DFT results

In2AlPSb2 (space group Cm, #8) by DFT-PBEsol -> transverse wave speed cT in a polycrystalline solid 2.321 km s⁻¹, Debye temperature from elastic constants 250.4 K
Sr2PdPt3 intermetallic (space group R-3m, #166) by PET-OMat-S (machine-learned potential) -> transverse wave speed cT in a polycrystalline solid 1.935 km s⁻¹, Debye temperature from elastic constants 235.8 K
SiGe5C2 (space group P-42m) by PET-OMat-S (machine-learned potential) -> transverse wave speed cT in a polycrystalline solid 3.416 km s⁻¹, Debye temperature from elastic constants 438.4 K
InAlS2O (space group C2, #5) by MACE-MPA-0 (machine-learned potential) -> transverse wave speed cT in a polycrystalline solid 2.328 km s⁻¹, Debye temperature from elastic constants 300.7 K
Al3InPAs3 (space group Amm2, #38) by SevenNet-l3i5 (machine-learned potential) -> transverse wave speed cT in a polycrystalline solid 2.875 km s⁻¹, Debye temperature from elastic constants 329.5 K
hafnium zirconium tin oxide (Hf2ZrSnO8) (space group Cm, #8) by SevenNet-l3i5 (machine-learned potential) -> transverse wave speed cT in a polycrystalline solid 2.523 km s⁻¹, Debye temperature from elastic constants 349.1 K
Mg6TeSe5 (space group P31m) by MACE-MPA-0 (machine-learned potential) -> transverse wave speed cT in a polycrystalline solid 2.269 km s⁻¹, Debye temperature from elastic constants 249.0 K
RuRh3 intermetallic (space group Pm-3m, #221) by PBEsol+D3(BJ)-ATM -> transverse wave speed cT in a polycrystalline solid 3.961 km s⁻¹, Debye temperature from elastic constants 553.3 K; vs experimental value: Rh0.75Ru0.25 (alloy, Fm-3m): Debye temperature 396.9 K (calorimetric, from 1.4 to 4.2 K data, low-temperature specific heat)
Hf2ZrSi3N8 (space group P1, #1) by PET-OMAD-S (machine-learned potential) -> transverse wave speed cT in a polycrystalline solid 3.283 km s⁻¹, Debye temperature from elastic constants 482.1 K
potassium rubidium manganese fluoride (KRbMn2F6) (space group Fm-3m, #225) by PET-OMat-S+D3(BJ) (machine-learned potential) (remark: not the ground state) -> transverse wave speed cT in a polycrystalline solid 2.833 km s⁻¹, Debye temperature from elastic constants 377.8 K
Na3Sc3Ag6As4P2 (space group P321, #150) by PET-MAD-S 1.6 (machine-learned potential) -> transverse wave speed cT in a polycrystalline solid 2.323 km s⁻¹, Debye temperature from elastic constants 287.4 K
SnW3O8 (space group Immm) by DFT-PBEsol -> transverse wave speed cT in a polycrystalline solid 3.098 km s⁻¹, Debye temperature from elastic constants 458.5 K
CaCdSn2O6 (space group R3) by SevenNet-0 (machine-learned potential) -> transverse wave speed cT in a polycrystalline solid 2.816 km s⁻¹, Debye temperature from elastic constants 392.9 K
L12 PdPt3 by PET-OMat-S (machine-learned potential) -> transverse wave speed cT in a polycrystalline solid 1.500 km s⁻¹, Debye temperature from elastic constants 203.1 K
Ta2N2SeS (space group P4mm, #99) by DFT-PBEsol -> transverse wave speed cT in a polycrystalline solid 2.434 km s⁻¹, Debye temperature from elastic constants 346.1 K
Zn2Cd2TeSe2S (space group P2) by Stillinger-Weber (force field) -> transverse wave speed cT in a polycrystalline solid 2.393 km s⁻¹, Debye temperature from elastic constants 268.7 K
magnesium zinc oxide (MgZn5O6) (space group P31m, #157) by SevenNet-l3i5 (machine-learned potential) -> transverse wave speed cT in a polycrystalline solid 2.832 km s⁻¹, Debye temperature from elastic constants 410.2 K
barium strontium zirconium oxide (Ba3SrZr4O12) (space group Pm, #6) by SevenNet-l3i5 (machine-learned potential) -> transverse wave speed cT in a polycrystalline solid 3.663 km s⁻¹, Debye temperature from elastic constants 490.4 K
LaLuY2O6 (space group Pm) by SevenNet-l3i5 (machine-learned potential) -> transverse wave speed cT in a polycrystalline solid 2.416 km s⁻¹, Debye temperature from elastic constants 333.3 K
ordered Cs0.25Rb0.75Au (space group Im-3m, #229) by PET-MAD-S 1.6 (machine-learned potential) -> transverse wave speed cT in a polycrystalline solid 1.082 km s⁻¹, Debye temperature from elastic constants 109.3 K
HfTi2SnO8 (space group Imm2) by MACE-MPA-0+D3(BJ) (machine-learned potential) -> transverse wave speed cT in a polycrystalline solid 3.860 km s⁻¹, Debye temperature from elastic constants 569.1 K
AlIn3PAs3 (space group Pm, #6) by DFT-PBE -> transverse wave speed cT in a polycrystalline solid 2.493 km s⁻¹, Debye temperature from elastic constants 275.1 K
Y3ScIn4Al4N12 (space group P3m1, #156) by DFT-PBEsol -> transverse wave speed cT in a polycrystalline solid 3.925 km s⁻¹, Debye temperature from elastic constants 577.4 K
Y2Sc4AlInN8 (space group P-1, #2) by MACE-MPA-0 (machine-learned potential) -> transverse wave speed cT in a polycrystalline solid 4.740 km s⁻¹, Debye temperature from elastic constants 679.7 K
Sc2AsPO8 (space group I-4m2, #119) by SevenNet-0+D3(BJ) (machine-learned potential) -> transverse wave speed cT in a polycrystalline solid 4.095 km s⁻¹, Debye temperature from elastic constants 610.1 K
ordered Ta0.5Nb0.5Te4 (space group P422, #89) by DFT-r2SCAN -> transverse wave speed cT in a polycrystalline solid 1.840 km s⁻¹, Debye temperature from elastic constants 195.4 K
Y2Lu2S5O (space group C2, #5) by MACE-MPA-0 (machine-learned potential) -> transverse wave speed cT in a polycrystalline solid 2.266 km s⁻¹, Debye temperature from elastic constants 268.3 K
rubidium potassium fluoride (RbK5F6) (space group C2/m, #12) by DFT-PBEsol -> transverse wave speed cT in a polycrystalline solid 2.468 km s⁻¹, Debye temperature from elastic constants 305.2 K
Ca3MgTe8 (space group R-3) by SevenNet-0 (machine-learned potential) -> transverse wave speed cT in a polycrystalline solid 0.879 km s⁻¹, Debye temperature from elastic constants 91.45 K
ReMo3Sb2S4 (space group Pm, #6) by MACE-MPA-0 (machine-learned potential) -> transverse wave speed cT in a polycrystalline solid 2.620 km s⁻¹, Debye temperature from elastic constants 323.9 K
SbTaO4 (space group Pc, #7) by DFT-PBEsol -> transverse wave speed cT in a polycrystalline solid 2.601 km s⁻¹, Debye temperature from elastic constants 362.2 K
Bi8O8TeSe3 (space group C2/m) by SevenNet-l3i5 (machine-learned potential) -> transverse wave speed cT in a polycrystalline solid 1.668 km s⁻¹, Debye temperature from elastic constants 207.3 K